Task: estimate the r2SCAN result for monoclinic Ac2MnNiO6 (space group #12).
Answer: largest atomic spin magnetic moment 2.792 μB

Task: estimate the HSE06+D3(BJ) result for neutral H in an interstitial position in trigonal Pt2S2SeTe (space group #156) (36-atom cell, from the pure elements) (remark: doubtful: it includes the strain energy of another functional's geometry).
Answer: ΔEf 0.48 eV

Task: estimate the r²SCAN+D3(BJ) result for monoclinic As2S2O (space group #5) (remark: doubtful: it relaxed to a cell whose proportions differ from the given one's by over 8%).
Answer: hole effective mass (harmonic mean over directions) 1.079 m₀

Task: estimate the PBEsol result for a neutral Ga vacancy (5-fold site) in Ba2InGa3Ge4 (space group P-4m2) (30-atom cell).
Answer: DOS near EF (about ±0.4 eV) 0.339 states/eV per atom

Q: What does MS-PBEl give for a (010) slab of orthorhombic Sc3NiZn2 (space group #65) (6.9 Å film)?
A: The DOS near EF (about ±0.2 eV) is 1.114 states/eV per atom.

Q: What does SevenNet-l3i5 (machine-learned potential) give for monoclinic Fe4CoPt (space group #10)?
A: The cell volume per atom is 12.3 Å^3/atom.

Task: estimate the v2-sregTM result for a neutral Al-on-Co antisite in TiCoAl4 (space group Amm2) (36-atom cell).
Answer: DOS near EF (about ±0.4 eV) 0.525 states/eV per atom

Q: What does HSE12 give for Ir incorporated on the Co sublattice (4-fold site) in hexagonal MgCo6AsP3 (space group #187) (1 in 18)?
A: The DOS near EF (about ±0.4 eV) is 0.251 states/eV per atom.

Task: estimate the optB86b-vdW result for a neutral W-on-Co antisite defect (next to 8 Co, 2 Nb, 1 Ta and 1 W) in orthorhombic TaNbWCo9 (space group #38) (24-atom cell).
Answer: DOS near EF (about ±0.4 eV) 0.922 states/eV per atom

Task: estimate the WC result for orthorhombic Cs2K2TeSe (space group #74) (remark: doubtful: it includes the strain energy of another functional's geometry).
Answer: formation energy -1.05 eV atom⁻¹

Q: What does optB88-vdW give for triclinic NbW2S4Te2 (space group #1)?
A: The DOS near EF (about ±0.4 eV) is 0.435 states/eV per atom.

Q: What does PBEsol give for a (110)-oriented film of YPd2Sn (about 7 Å thick)?
A: The work function Φ is 3.66 eV.